Computed values

With SevenNet-0 (machine-learned potential), we obtain for LiAgCl2 (R-3m) a lowest optical phonon at the zone centre (negative if imaginary) of 54.46 cm⁻¹. With SevenNet-0 (machine-learned potential), we obtain for LiBiSn2O6 (R3, No. 146) (remark: without LO-TO splitting) a highest zone-center phonon frequency of 669 cm⁻¹.